First-principles data

[sX-LDA] Cl1 Mn1 S2 Sb1 (Pnma) (remark: not the ground state): calculated band gap = 2.07 eV
[hybrid DFT (HSE06)] Al2 Ca4 N1, (110) film, ~8 Å thick, indexed on the ordered crystal's axes: calculated band gap = 0.00 eV
[hybrid DFT (HSE06)] Fr4TlBr5 (I4): calculated band gap = 4.81 eV
[DFT (PBEsol)] (110) As1 C1 Cr3 surface (Cmcm), film thickness 5.6 Å (remark: not the ground state): calculated band gap = 0.00 eV
[r2SCAN+rVV10] Co2 Ni2 Pt1 (I4/mmm): calculated band gap = 0.00 eV
[DFT (r2SCAN)] Pb2 Ru1 (P4/mmm): calculated band gap = 0.00 eV
[TM] BaPdCuGa (R3m), (11-20) surface, 8.7 Å film: calculated band gap = 0.00 eV
[hybrid DFT (HSE06)] (110) Hf5 Zn3 surface (P4/mmm), film thickness 11.3 Å: calculated band gap = 0.00 eV
[DFT (PBEsol)] (100) Nb1 Ru3 surface (I4/mmm), film thickness 5.8 Å: calculated band gap = 0.00 eV [expt.: bulk Nb1 Ru3 (phase not stated): band gap 0 eV (a metal, no gap)]
[HISS] (110) Cu1 La1 Mg1 Zn1 surface (F-43m), film thickness 4.9 Å: calculated band gap = 0.00 eV
[hybrid DFT (HSE06)] In2 Te1, (100) film, ~9 Å thick, outermost In replaced by Tl: calculated band gap = 0.00 eV
[TASK] (100) N3 Sc2 Y1 surface (Cmcm), film thickness 5.7 Å: calculated band gap = 2.22 eV